First-principles data

According to GGA-PBE, ordered Ga₀.₅Al₀.₅N [P3m1] has a lattice constant a of 3.172 angstrom, a c of 5.143 angstrom, a D_calc of 4.623 g/cm3, an average nearest-neighbour interatomic distance of 1.922 angstrom, a shortest Al–neighbor distance in the first coordination shell of 1.908 angstrom and a maximum first-shell Al–neighbour separation r_max of 1.920 angstrom.
At the GGA-PBE level, ordered Sn₀.₅Si₁.₅GeC [Pm] shows a lattice constant a of 5.318 angstrom, a unit cell dimension b of 3.061 angstrom, a c of 8.152 angstrom, a D_calc of 4.754 g/cm3, an average nearest-neighbour interatomic distance of 2.088 angstrom and a β (conventional cell) of 101.6 °.